[HISS] monoclinic Sn₆In₅ (space group C2/m, no. 12), (110) slab, film thickness 5.4 Å: mean density of states in a window of roughly ±0.2 eV centred on EF = 0.399 states/eV per atom
[r2SCAN] tetragonal CuAgAuPd (space group P4mm, no. 99), (110) slab, film thickness 4.0 Å: surface energy per unit area = 1.33 J/m^2
[r2SCAN] trigonal MnRaTeO₆ (space group P312, no. 149), neutral xenon in an interstitial position, 27-atom cell, μi = μi(pure element): energy of formation = 4.67 eV
[HSE06] tetragonal MnCaAsH (space group P4/nmm, no. 129), (100) slab, film thickness 7.6 Å: mean density of states in a window of roughly ±0.2 eV centred on EF = 0.178 states/eV per atom, spin polarization around the Fermi energy = 34.34 %, largest local spin magnetic moment μ_spin = 3.951 μB
[optPBE-vdW] monoclinic titanium trisulphide (space group P2₁/m, no. 11), substitutional platinum on the titanium site, site fraction 1/8 (remark: doubtful: it includes the strain energy of another functional's geometry): ΔE_sub = 4.36 eV
[r2SCAN] Li2LaAlO4 (space group I-42m), Mg substituting for Li, 1 in 8: ΔE_sub = 2.30 eV
[PBEsol] wurtz-stannite CZSiS, substitutional calcium on the copper site, site fraction 1/8: ΔE_sub = -0.81 eV
[PBEsol] Pd8AgGa2 (space group C2/m), (110) surface, 3.8 Å film: surface energy per unit area = 1.77 J/m^2
[r2SCAN] In3GaN4 (space group P-4m2), neutral In vacancy (site 2 of 2), 32-atom cell: total spin magnetic moment of the cell = 3 μB, largest local spin magnetic moment μ_spin = 0.621 μB
[PBEsol] monoclinic Au₃RuIr₄Ca₄ (space group P2/m, no. 10): longitudinal sound velocity vl (polycrystalline) = 4.244 km s⁻¹, transverse acoustic velocity vT in polycrystalline form = 2.166 km s⁻¹, Debye temperature from elastic constants = 273.4 K
[PBEsol] tetragonal V₂AlScO₈ (space group I-4m2, no. 119): atomic volume = 10.9 Å³ per atom
[LDA] NaCd2InS4 (space group I-42m), (100) surface, 15.1 Å film (remark: doubtful: it includes the strain energy of another functional's geometry): surface energy per unit area = 0.67 J/m^2
[OFR2] YCu4P2 (space group P42/mnm), (001) surface, 7.5 Å film: work function Φ = 3.80 eV
[LDA] monoclinic calcium dioxide (space group C2/c, no. 15), (010) slab, film thickness 3.5 Å: electron affinity = 2.64 eV
[HSE06] rhombohedral Al₂GaIn₄As₇ (space group R3m, no. 160), neutral gallium-on-indium antisite (site 4 of 4), 42-atom supercell: calculated widest band gap in the vicinity of the Fermi level = 0.726 eV, calculated energy gap between occupied and unoccupied states = 0.726 eV
[PBEsol] tetragonal In₂CuMn (space group P4/mmm, no. 123): atomic volume = 16.4 Å³ per atom